First-principles data

Within DFT (LDA), Hf3NbO8 in Pmm2 (remark: doubtful: it includes the strain energy of another functional's geometry) is found to have an E_f of -3.55 eV per atom. Within rVV10, VSnS4 in C2/m is found to have an E_f of -0.64 eV per atom. Rb2BiNbO6 in Fm-3m was studied in DFT (PBEsol), where its E_f equals -1.87 eV per atom. Within MACE-MPA-0 (machine-learned potential), ilmenite AgSbO3 in R-3 is found to have an E_f of -1.17 eV per atom.